DFT results

Calculations on AgVI<sub>4</sub> (C2/m) with hybrid DFT (HSE06) yield a theoretical E<sub>g</sub>^dir of 0.45 eV.

Calculations on SrSbS2F (P4/nmm) with hybrid DFT (HSE06) yield a theoretical energy band gap of 0.5 eV.

Calculations on Ag<sub>2</sub>Au<sub>4</sub>Sn<sub>3</sub> (C2/m) with DFT (r2SCAN) yield an imaginary part of the interband dielectric function at 3 eV of 10 and an imaginary part of the interband dielectric function at 5 eV of 4.4.

Calculations on RhPd<sub>2</sub>PtSn<sub>2</sub> (Pmc2<sub>1</sub>) with DFT (r2SCAN) (remark: metallic, and in good metals electrons carry most of the heat) yield a B/G of 3.72, a longitudinal wave speed c<sub>L</sub> of 4.19 km s⁻¹, a S-wave velocity V<sub>S</sub> of 1.86 km s⁻¹, a mean sound velocity v<sub>m</sub> of 2.10 km s⁻¹, a Debye temperature θ<sub>D</sub> of 245 K and a minimum lattice thermal conductivity κ<sub>min</sub> of 0.68 W/mK.

With r2SCAN+rVV10, we obtain for LiPdBr<sub>6</sub> (C2/m) a distance between the nearest palladium and bromine atoms of 2.47 Å, a Br–Br nearest-neighbor distance of 2.48 Å and a distance between the nearest lithium and bromine atoms of 2.56 Å.

Calculations on CuHgPu2O8 (Pm) with DFT (r2SCAN) yield an electron effective mass m* of 15.00 mₑ.

Calculations on AgIn<sub>4</sub>GaSe<sub>8</sub> (P-42m) with hybrid DFT (HSE06) yield a theoretical energy band gap of 1.3 eV.

Calculations on Sc<sub>7</sub>Pd<sub>2</sub>TeSe (Imm2) with DFT (r2SCAN) yield a real dielectric function ε<sub>1</sub>(633 nm) of -1.1 and an Im(ε) at 633 nm of 11.

With r2SCAN+rVV10, we obtain for CsGaS<sub>3</sub> (P2<sub>1</sub>/c) a S–S nearest-neighbor distance of 2.10 Å, a distance between the nearest gallium and sulfur atoms of 2.25 Å and a distance between the nearest cesium and sulfur atoms of 3.55 Å.

Calculations on Co2NiPtN (P4/mmm, No. 123) with DFT (r2SCAN) yield an ω<sub>p</sub> of 3.29 eV, an rms electron group velocity at E<sub>F</sub> of 2.34 ×10⁵ m/s, a ρλ of 13.1 ×10⁻¹⁶ Ω m², a ħω_p,min of 3.23 eV, a largest intraband plasma frequency of 3.33 eV and an electrical resistivity times electron mean free path (ρ·λ) for transport along the best axis of 12.5 ×10⁻¹⁶ Ω m².

With DFT (r2SCAN), we obtain for CrAl<sub>6</sub> (Cmcm) a G-modulus of 55.7 GPa, a Young's modulus E of 139 GPa, a Poisson's ratio (μ) of 0.25, a density ρ of 3.23 g/cm3, a K of 91.7 GPa and a universal anisotropy factor A<sub>U</sub> of 0.25.

Calculations on Sr<sub>3</sub>Rh<sub>7</sub>B<sub>2</sub> (R-3m) with DFT (r2SCAN) yield a Sr 4d PDOS at E<sub>F</sub> (states/eV/Sr atom) of 0.22, a Rh 4d PDOS at E<sub>F</sub> (states/eV/Rh atom) of 0.78 and a B 2p PDOS at E<sub>F</sub> (states/eV/B atom) of 0.19.